DFT results

Q: What does optB88-vdW//rev-vdW-DF2 give for Al(CH3)3 adsorbed on Al-terminated γ-TiAl(110) precovered with 3.7 CH3CH(CH3)O per nm² (1.37 nm² cell) (remark: the same calculation in rev-vdW-DF2 missed its lab check on clean surfaces; an adsorbed state may be short-lived; it may split as it lands; the search may have missed a lower arrangement of the layer; it binds differently on the clean surface)?
A: The adsorption energy relative to that on the clean surface (positive = destabilized) is 0.42 eV.

Task: estimate the r2SCAN meta-GGA result for an H interstitial near the Si3N4/GaN(1-100) interface (4.6 Å into the amorphous Si3N4 from interface 2, bonded to 1 N at charge +1, bonded to 1 Si at charge -1) (remark: one site in one model; shallow levels aren't counted).
Answer: charge state stable throughout the band gap of GaN 1 e

Q: What does HSE06 on r2SCAN geometries give for an O atom (bonded to 1 In and 3 Zn; 3.52 Å from the defect) at an O vacancy with one H 3.5 Å away (charge -1; as H on metal; the missing O was bonded to 1 In and 3 Zn; the metals nearest to the vacant site are Zn at 1.5 Å, Zn at 2.0 Å, Zn at 2.1 Å, In at 2.1 Å and In at 3.5 Å) in amorphous InZnO_x (In/Zn = 1/3) (remark: such values missed their lab check; a learned potential made the glass; it may ionize in a larger cell; metals trap two of the electrons, and in HSE06 such forms are almost never as stable as charge +1)?
A: The NQCC C_Q for ¹⁷O is -1.38 MHz.

Task: estimate the harmonic transition-state theory on optB88-vdW//rev-vdW-DF2 result for the reaction Al(hfac)(CH3)2* → Al(hfac)(CH3)* + CH3* on Al/Cu-terminated η2-CuAl(001) (axes b < c < a) (hfac: hexafluoroacetylacetonate) (remark: the same calculation in rev-vdW-DF2 missed its lab check on barriers).
Answer: log10 of the forward rate constant in s⁻¹ at 200 °C 6.5, log10 of the forward rate constant in s⁻¹ at 300 °C 7.6, log10 of the forward rate constant in s⁻¹ at 400 °C 8.4, log₁₀(k_−1/s⁻¹), reverse step, per site with θ = 1 for each reacting adsorbate, T = 300 °C 1.6 and log10 of the reaction probability per gas-surface collision at 300 °C 0.0